alpha-cristobalite SiO2 (P41212), (001) surface, 8.8 Å film by DFT-r2SCAN -> calculated bandgap 4.2 eV [experiment: bulk SiO2 (amorphous, fused silica): band gap 9.0 eV (298 K)]
platinum monosulfide (PtS), slab model of the (101) surface, thickness ~9 Å, Se replacing the outermost S atoms by SCAN -> calculated bandgap 0.4 eV